At the HSE06 on r2SCAN geometries level, an O atom (bonded to 2 Ga and 1 Zn; 2.96 Å from the defect) at an O vacancy holding one H (charge +1; as H on metal; the missing O was bonded to 1 In, 2 Ga and 1 Zn; nearest metals Ga at 1.8 Å, Zn at 2.1 Å, In at 2.3 Å, Ga at 2.3 Å and Ga at 3.4 Å) in InGaZnO$_{4}$ in the amorphous state (remark: such values missed their lab check; a learned potential made the glass) shows a ¹⁷O NMR quadrupolar coupling parameter C_Q of 6.19 MHz.